Calculated properties

compound  case  functional  remark  binding energy offset of the zirconium 3d5/2 photoemission peak from the substrate's own peak [eV]
OH-terminated m-ZrO₂(-111) (4.5 bridging OH nm⁻²)  Zr atom (in C6H17N2OZr; bonded to 2 N and O, and to 2 O of the surface) of the adsorbed product of the step O-Zr(NEtMe)3* + H2O → O-Zr(NEtMe)2(OH)* + HNEtMe (earlier: Zr(NEtMe)4 binds at O-H and loses NEtMe as HNEtMe), at a coverage of 0.75/nm²  PBEsol ΔSCF on r2SCAN+rVV10 geometries  its lab check passed, but had no case like this; the product may have lower forms; less sure for a transition metal in a compound  -0.47